First-principles data

Calculations on an O atom (neighbours Ga at 1.84 Å (which has 3 O), Zn at 1.89 Å (4 O), Ga at 1.91 Å (4 O); 2.87 Å from the defect) at an O vacancy (charge +1; the missing O was bonded to 2 Ga and 1 Zn; nearest metals Ga at 1.6 Å, Ga at 1.8 Å, Zn at 2.0 Å, Zn at 3.1 Å and Ga at 3.7 Å) in InGaZnO4 (amorphous, low density, 5.24 g/cm³) with HSE06 on r2SCAN geometries (remark: not checked against measurements; a learned potential made the glass; this form is never the stable one in HSE06) yield an isotropic ¹⁷O hyperfine coupling of -53.9 MHz, a principal ¹⁷O hyperfine value (smallest in size) of -42.1 MHz, a principal ¹⁷O hyperfine value (middle in size) of -42.7 MHz and a principal ¹⁷O hyperfine value (largest in size) of -76.9 MHz.

Calculations on the reaction O-H* + RuO4 → O* and (RuO4·H)* on TiN(111) surface with a full O monolayer at bulk-continuation N sites, one in three O present as O-H (supercell area of 0.93 nm²) with RPBE//r2SCAN+rVV10 (remark: r2SCAN+rVV10 missed its lab check on barriers) yield a transition-state energy (relative to the separated reactants) of -2.16 eV.

Calculations on SiH3(NEt2) adsorbed on β-Si3N4(0001) with 6.0 NH2 and 6.0 NH per nm² (adsorbed without dissociation, 0.67/nm²) with RPBE-D3//r2SCAN+rVV10 (remark: not checked against measurements) yield an adsorption energy (negative if bound) of -0.54 eV.

With scalar-relativistic Hartree-Fock, we obtain for a pair of neutral Rh atoms in vacuum (different orbitals for different spins, lowest state found) (remark: unlike r2SCAN's) a net number of unpaired spins (0.45 Å apart) of 4, a net number of unpaired spins (0.5 Å apart) of 8, a net number of unpaired spins (0.6 Å apart) of 4, a net number of unpaired spins (0.7 Å apart) of 4, a net number of unpaired spins (0.9 Å apart) of 4 and a net number of unpaired spins (1 Å apart) of 4.

With LAK with a full core hole on r2SCAN geometries, we obtain for an O atom (neighbours Zn at 1.90 Å (which has 4 O), In at 2.10 Å (6 O), In at 2.21 Å (6 O)) in amorphous In-Ga-Zn oxide (In:Ga:Zn = 1:1:2) (defect-free, quenched sample 1, 1 eV broadening, energy scale calibrated to ZnO's measured peak) (remark: not checked against measurements; a learned potential made the glass) a peak cross-section of the O K-edge absorption (1st of 2 peaks) of 0.92 Mb and a peak cross-section of the O K-edge absorption (2nd of 2 peaks) of 0.71 Mb.

With DFT-r2SCAN, we obtain for interstitial nitrogen atom at an I₂-type stacking fault on (0001) in hexagonal zirconium (Zr) (P6_3/mmc, hexagonal) (remark: not checked against measurements) a segregation energy (on the lowest site in the fault, negative if bound) of -0.014 eV.

Calculations on the aqueous conversion of [Ta(C4H4O5)(OH)3(H2O)] (distorted octahedral, singlet, ligand bound by 1 alcohol O and 1 carboxyl O, protonated at carboxyl O) to [Ta(C4H4O5)(OH)3] (octahedral, singlet, ligand bound by 1 alcohol O and 2 carboxyl O, protonated at carboxyl O) (balanced by liquid water; ligand, in any protonation state: L-malate) with PBE0-D3(BJ)/SMD//B3LYP-D4 with no outer waters (remark: not checked against measurements) yield a standard Gibbs energy change at 25 °C of -2.2 kJ/mol.

Calculations on the reaction AlH(Cp)* → Al(Cp)* + H* on Al-terminated Al3Ta(110) with optB88-vdW//rev-vdW-DF2 (remark: the same calculation in rev-vdW-DF2 missed its lab check; the saddle is mainly another motion than the bond's breaking; the top lies below the separated reactants or products) yield an activation barrier from the adsorbed reactant of 0.48 eV.